| Formula | Space group | Case | Method | Calculated electronic band gap [eV] | experiment |
|---|---|---|---|---|---|
| TiSi2C3 | I-4m2 | uniaxial strain ε = +1.5% along [001] | PBEsol | 0.7 | - |
| LuCo2Ge2 | I4/mmm | uniaxial strain ε = +3% along [001] | HSE06 | 0.0 | - |
| Sc2HfN2 | Immm | - | HISS | 0.0 | - |
| V2W | I4/mmm | lattice fixed to that of Ta2W | PBEsol+DMFT | 0.0 | - |
| Sc2OSeF2 | R-3m | - | RS-DDH+SOC | 2.7 | - |
| HfMnCoRh | F-43m | - | HSE06 | 0.0 | - |
| ordered GaAs0.5Sb0.5 | P-4m2 | (001) in-plane biaxial strain of +1.5% | B1WC | 0.6 | unstrained GaAs0.5Sb0.5 (alloy, F-43m): band gap = 0.81 eV |
| Sc8Si5C | I-4 | - | HSE12 | 0.0 | - |